First-principles data

trigonal Au1 Cu1 Pd1 Sn2 [P3m1], (11-20) slab, 8.8 Å slab
functional: HSE06
calculated band gap: 0.0 eV

tetragonal Au1 Ga3 Pd4 Sr2 [P-4m2], neutral palladium vacancy (VPd) (site 1 of 3), 30-atom host supercell, chemical potentials taken from the elemental phases
functional: r2SCAN+SOC
remark: doubtful: it includes the strain energy of another functional's geometry
defect formation energy: 1.5 eV